Calculated properties

harmonic transition-state theory on rev-vdW-DF2 predicts that the dissociation of adsorbed MoO(NH3) into adsorbed MoO(NH2) and H on Mo/N-terminated β-Mo2N(001) (remark: this method missed its lab check on barriers) has a log10 of the forward rate constant in s⁻¹ (200 °C) of 9.5, a log10 of the forward rate constant in s⁻¹ (300 °C) of 10.0, a log10 of the forward rate constant in s⁻¹ (400 °C) of 10.4 and a log10 of the backward rate constant in s⁻¹ (300 °C, per site at unit coverages) of -1.7.

harmonic transition-state theory on RPBE//rev-vdW-DF2 predicts that the reaction cod* + O* → cyclo[CCH2CH2CHCHCH2CH2CH]* + OH* on Rh(211) (cod: 1,5-cyclooctadiene) has a log10 of the forward rate constant in s⁻¹ (200 °C, per site at unit coverages) of -1.0, a log10 of the forward rate constant in s⁻¹ (300 °C, per site at unit coverages) of 1.4, a log10 of the forward rate constant in s⁻¹ (400 °C, per site at unit coverages) of 3.1 and a log10 of the backward rate constant in s⁻¹ (300 °C, per site at unit coverages) of -0.1.